Hf3Sc3Rh4In6 (Amm2); DFT-LDA; D(E) averaged from about 0.4 eV below to about 0.4 eV above EF: 0.572 states/eV per atom
D03 Ni3Sn, at 4 GPa; LAK; D(E) averaged from about 0.2 eV below to about 0.2 eV above EF: 0.664 states/eV per atom; average vF: 4.902 10⁵ m/s
InB6N4As3 (Imm2); r²SCAN; ΔEf: 0.03 eV/atom
TaFeIrNi (Pmmm, #47); PBEsol+SOC; net magnetization: 0.40 μB/atom
Ba6Tc2N6O (R-3, #148); DFT-LDA (remark: doubtful: it includes the strain energy of another functional's geometry); ΔEf: -1.18 eV/atom
BeZrIrAl (F-43m, #216); r²SCAN; mean atomic volume: 14.9 Å3/atom
LaLu2TaO7 (Cmcm); SevenNet-0+D3(BJ) (machine-learned potential); ΔEf: -3.57 eV/atom
WCr2PtC (P4/mmm), -0.5% biaxial strain in the (001) plane; r²SCAN; mean atomic volume: 12.6 Å3/atom
C6Cl2N2S4 (P21/c, #14), at 2 GPa; r2SCAN+D3(BJ); lowest optical-branch frequency at the BZ center (negative for an imaginary mode): 34.77 cm⁻¹
W7O6F30 (R-3, #148); DD-r2SCANH; computed energy gap: 6.40 eV
K2ZrF6 (potassium hexafluorozirconate) (P-62m, #189); GGA-PBEsol; C33: 131.8 GPa; C44: 18.50 GPa; VRH Poisson's ratio: 0.298; polycrystalline longitudinal sound velocity: 4.834 km s⁻¹; transverse acoustic velocity vT in polycrystalline form: 2.593 km s⁻¹; Debye temperature from elastic constants: 360.0 K
CoNiW2P4 (P-3m1), at 4.5 GPa; LAK; D(E) averaged from about 0.2 eV below to about 0.2 eV above EF: 0.295 states/eV per atom